DFT results

When trigonal ZrSn2S6 (No. 162) (ordering with P-31m symmetry, 33% of pairs unlike) is calculated with r2SCAN+rVV10 (remark: doubtful: it includes the strain energy of another functional's geometry), the energy relative to the P-31m order with 67% unlike pairs is -43.57 meV/atom.
We ran PBEsol on orthorhombic Sc4GeSe3 (No. 47) and found that its density of states within about 0.4 eV of the Fermi level is 0.419 states/eV per atom and its energy relative to the I4/mmm order is 10.85 meV/atom.